First-principles data

| formula | system | functional | remark | QCC C_Q for Zn-67 [MHz] | asymmetry parameter of the nuclear quadrupole interaction |
|---|---|---|---|---|---|
| amorphous InGaZnO4 | Zn atom (neighbours O at 1.97, 2.05, 2.12 and 2.15 Å; H at 1.70 Å; nearest metal Ga at 2.87 Å; 1.7 Å from the defect) at interstitial H (charge -1; as H on metal; nearest metals Zn at 1.7 Å, Ga at 1.9 Å, In at 3.0 Å, In at 3.3 Å and Zn at 3.4 Å) | r2SCAN | such values missed their lab check; a learned potential made the glass; usually not the lowest form at this charge | -12.7 | 0.70 |